Compound & System & Functional & Remark & Result \\
\hline
4H-SiC & interstitial N atom, 4H, q = -1 & hybrid DFT (HSE06) & from a small supercell, whose images affect the defect strongly & distance from N to Si (the 3rd nearest Si) 1.98 Å; stretching force constant between N and Si (the 3rd nearest Si) 0.8 eV/Å²; distance from N to C (the 2nd nearest C) 2.34 Å; stretching force constant between N and C (the 2nd nearest C) 7.7 eV/Å²; distance from N to Si (the 4th nearest Si) 2.44 Å; stretching force constant between N and Si (the 4th nearest Si) 1.8 eV/Å² \\
O2 adsorbed on β-Si3N4(0001) with 6.0 Si-H and 6.0 NH per nm² & coverage 0.67 per nm², intact & ωB97M-V//r2SCAN+rVV10 & not checked against measurements; at best metastable, as a reacted form is lower in r2SCAN+rVV10; a bond of the surface opens & adsorption energy (negative if bound) -1.93 eV \\
indium-doped wurtzite Zn0.67Mg0.33O (12.5% of the cation sites) with 6.25% compensating cation vacancies & zero pressure, one Zn23Mg16In6O48 SQS & r2SCAN+rVV10 & not checked against measurements & lattice constant a 3.340 Å; lattice constant c 4.932 Å \\
amorphous mixed oxide of indium, gallium and zinc in the atomic proportions 5:1:3 & In atom (neighbours O at 2.02, 2.09, 2.24 and 2.28 Å; nearest metal Zn at 3.17 Å; 1.91 Å from the defect) at an O vacancy with one H 2.3 Å away (charge 0; as H on metal; the missing O was bonded to 3 In and 1 Zn; the metals nearest to the vacant site are In at 1.9 Å, In at 2.0 Å, In at 2.7 Å, Zn at 2.7 Å and In at 3.4 Å) & LAK on r2SCAN geometries & not checked against measurements; a learned potential made the glass; the structure isn't a minimum in HSE06; the isotropic part lacks core polarization; this form is never the stable one in HSE06 & isotropic ¹¹⁵In hyperfine coupling 1176 MHz; principal ¹¹⁵In hyperfine value (smallest in size) 1110 MHz; principal ¹¹⁵In hyperfine value (middle in size) 1115 MHz; principal ¹¹⁵In hyperfine value (largest in size) 1304 MHz \\
InGaZnO4 (R3m) with W on 4% of the Ga sites (4.9×10²⁰ cm⁻³) & crystal with Ga and Zn in separate layers, periodic array of neutral dopants, at the undoped r2SCAN lattice, site symmetry 3m, no spin-orbit coupling & LAK on r2SCAN geometries & not checked against measurements; another form is close in energy, and other methods may prefer it & magnetic moment per dopant 2.02 μB; magnetic moment on W 1.55 μB; magnetic moment on W's neighbors 0.16 μB \\
α-cristobalite SiO2(101) surface with 4.9 single silanol groups per nm² & band of the rock of CH3 bonded to Si (mixed with the bend of OH bonded to Si; the highest in wavenumber of 3 such; 4 modes per cell) at the reacting site after the step O-H* + SiMe3(NMe2) → O-SiMe3* + HNMe2, cell covering 1.6 square nanometres & DFT (PBEsol) & not checked against measurements; the product may have lower forms & infrared intensity (per cell, field normal to the surface) 60 km/mol \\
clean (010) face of orthorhombic NiSi (Pnma, shortest axis b) & N atom (in C3H10NSi; bonded to H and Si, and to Si of the surface) of reacted SiMe3(NHSiMe3) (split into C3H9Si (on Si) and C3H10NSi (on Si)), surface coverage 0.44 nm⁻² & PBEsol ΔSCF on r2SCAN+rVV10 geometries & its lab check passed, but had no case like this; the thin slab distorts; the surface is metastable, as it has a lower form; other products may be lower & core-level N 1s binding energy (from the Fermi level, calibrated to one measured line) 397.34 eV \\
hydroxyl-covered (0001) face of alpha-Al2O3 bearing 15.3 bridged OH groups per square nanometre & surface O atom (bonded to 2 Al, and to Si of the adsorbate; 0.1 Å above the adsorbate-free surface's top heavy atom; one of 2 alike) beside the adsorbed product of the step O-H* + O-Si(SiCl3)Cl2* → (O)2Si(SiCl3)Cl* + HCl (earlier: Si2Cl6 binds at O-H and loses Cl as HCl; SiCl3 = trichlorosilyl), surface coverage 0.73 nm⁻² & HSE06 ΔSCF on r2SCAN+rVV10 geometries & its lab check passed, but had no case like this; the product may have lower forms & core-level O 1s binding energy (from the vacuum level of the adsorbate-free surface, calibrated to one measured line) 534.98 eV; core-level O 1s binding-energy shift (relative to the substrate's own line) 0.83 eV \\
periclase (MgO) & Sc replacing Mg neighboring Ga replacing Mg, charge -1, spin 1/2, about C2v symmetry, nucleus: O with 5 Mg at 1.96 to 2.15 Å, 3.64 Å from the atom with the most spin, mean of 2 alike & r2SCAN on HSE06 geometries & - & quadrupole coupling eQVzz/h of ¹⁷O 1.11 MHz; net spin on the atom (in its Voronoi cell) 0.021 electrons \\
zircon-type HfSiO4 & La replacing Hf neighboring F replacing O, charge -1, spin 1/2, about Cs symmetry, nucleus: O with 1 Si at 1.65 Å and 2 Hf at 2.08 to 2.27 Å, 1.65 Å from the atom with the most spin, mean of 2 alike & r2SCAN on HSE06 geometries & this charge is never the stable one & quadrupole coupling eQVzz/h of ¹⁷O 2.93 MHz; net spin on the atom (in its Voronoi cell) 0.058 electrons \\
transition state of the gas-phase oxidative addition Rh(C2H4)(acac) + CH3OH → RhH(C2H4)(CH3O)(acac) & singlet path; acac: acetylacetonate & ωB97X-D3(BJ) & - & O-H distance (breaking bond) 1.53 Å; O-H Mayer bond order (breaking bond) 0.26; Rh-O distance (forming bond) 2.02 Å; Rh-O Mayer bond order (forming bond) 0.57; Rh-H distance (forming bond) 1.52 Å; Rh-H Mayer bond order (forming bond) 0.73 \\
gas-phase protonolysis Al(N(CH3)2)3 + N2H4 → Al(N(CH3)2)2(NH2NH) + HN(CH3)2 & - & ωB97M-V//ωB97X-D3(BJ) & - & reaction enthalpy at 298 K 2.5 kJ/mol; Gibbs energy of reaction at 100 °C and 1 bar -5.9 kJ/mol; Gibbs energy of reaction at 200 °C and 1 bar -8.3 kJ/mol; Gibbs energy of reaction at 300 °C and 1 bar -10.7 kJ/mol; Gibbs energy of reaction at 400 °C and 1 bar -13.3 kJ/mol \\